First-principles data

Task: estimate the DFT-r2SCAN result for TaSnS2 (P63/mmc).
Answer: near-Fermi-level density of states (DOS, window half-width ≈ 0.2 eV) 0.301 states/eV per atom

Task: estimate the DFT-r2SCAN result for Mn2AlP2 (Cmmm).
Answer: near-Fermi-level density of states (DOS, window half-width ≈ 0.2 eV) 0.547 states/eV per atom, spin polarisation of the electronic states near the Fermi level 10.93 % and maximum site-projected spin moment 2.654 μB

Task: estimate the DFT-PBEsol result for EuCd2As2 (P-3m1) (remark: doubtful).
Answer: near-Fermi-level density of states (DOS, window half-width ≈ 0.2 eV) 0.279 states/eV per atom and spin polarisation of the electronic states near the Fermi level 85.69 %

Q: What does revPBE+U give for LaB6 (Pm-3m) (on the lattice of EuB6)?
A: The near-Fermi-level density of states (DOS, window half-width ≈ 0.2 eV) is 0.141 states/eV per atom.

Task: estimate the DFT-r2SCAN result for In2PSb (R3m) (+2% biaxial strain in the (0001) plane, other dimensions held).
Answer: near-Fermi-level density of states (DOS, window half-width ≈ 0.2 eV) 0.037 states/eV per atom

Task: estimate the DFT (LDA) result for HfZr (P-6m2).
Answer: near-Fermi-level density of states (DOS, window half-width ≈ 0.2 eV) 0.924 states/eV per atom

Task: estimate the vdW-DF-cx result for TiReTe4 (P-6m2).
Answer: near-Fermi-level density of states (DOS, window half-width ≈ 0.2 eV) 0.702 states/eV per atom

Q: What does LDA (VWN) give for L12 NbRh3?
A: The near-Fermi-level density of states (DOS, window half-width ≈ 0.2 eV) is 0.553 states/eV per atom and the average Fermi velocity is 5.321 10⁵ m/s.

Task: estimate the DFT-PBE result for GeZnSSe (Amm2).
Answer: near-Fermi-level density of states (DOS, window half-width ≈ 0.2 eV) 0.302 states/eV per atom and average Fermi velocity 4.701 10⁵ m/s

Task: estimate the DFT-PBE result for VZn3 (Pm-3m).
Answer: near-Fermi-level density of states (DOS, window half-width ≈ 0.2 eV) 0.504 states/eV per atom and average Fermi velocity 3.584 10⁵ m/s

Task: estimate the DFT (LDA) result for Co4GeTi (P-6m2) (at a pressure of 10 GPa).
Answer: near-Fermi-level density of states (DOS, window half-width ≈ 0.2 eV) 1.022 states/eV per atom

Task: estimate the DFT-PBE result for InP (P63/mmc).
Answer: near-Fermi-level density of states (DOS, window half-width ≈ 0.2 eV) 0.366 states/eV per atom, average Fermi velocity 6.510 10⁵ m/s and E − E_WZ 298.9 meV per atom